We ran r²SCAN on Zr<sub>2</sub>MnPt (space group P4/mmm) and found that its resistivity × MFP, worst axis is 46.5 ×10⁻¹⁶ Ω m².
We ran r2SCAN+rVV10 on RbK2Np3S8 (space group Cm) and found that its valence-band effective DOS at room temperature is 1.8e+20 per cm³, its energy offset ΔE to the next same-spin valence band is 0.04 eV and its separation of the valence-band edges of the two spin channels is 0.62 eV.
We ran r²SCAN on Li<sub>4</sub>Ge<sub>3</sub>SiO<sub>10</sub> (space group P1) and found that its stiffness matrix element C<sub>11</sub> is 117 GPa, its stiffness matrix element C<sub>12</sub> is 24.6 GPa, its stiffness matrix element C<sub>13</sub> is 39.1 GPa, its stiffness matrix element C<sub>22</sub> is 76.5 GPa, its stiffness matrix element C<sub>23</sub> is 58.7 GPa and its stiffness matrix element C<sub>33</sub> is 151 GPa.
We ran r²SCAN on BaRh<sub>2</sub>(P<sub>2</sub>O<sub>7</sub>)<sub>2</sub> (space group P-1) and found that its stiffness matrix element C<sub>24</sub> is -3.9 GPa, its stiffness matrix element C<sub>25</sub> is 1.0 GPa, its stiffness matrix element C<sub>26</sub> is -27.6 GPa, its stiffness matrix element C<sub>34</sub> is 3.3 GPa, its stiffness matrix element C<sub>35</sub> is 8.7 GPa and its stiffness matrix element C<sub>36</sub> is -1.9 GPa.